Calculated properties

According to r2SCAN+rVV10, the (110) facet of CsBa₂AgHg₂Te₂Se₂F₂ in Cm has a surface energy per unit area of 0.47 J/m2.
At the r2SCAN level, Sc₈C₃O₆ in P3̄1m shows a magnetic moment of 0.00 μB/atom.